DFT results

At the r2SCAN+rVV10 level, F/Al(100) (single adatom) shows a distance to the nearest Al atom (at the easiest hop's saddle) of 1.70 Å, a height above the clean surface's outermost atom (at the easiest hop's saddle) of 1.54 Å and a magnitude of its Hirshfeld spin moment (at the easiest hop's saddle) of 0.00 μB.